Calculated properties

MgZn2Te3O12 (space group P4/m) by PBEsol → energy of formation -1.3 eV per atom
ZnIn2TiO6 (space group Ibca) by HSE06 → energy of formation -2.0 eV per atom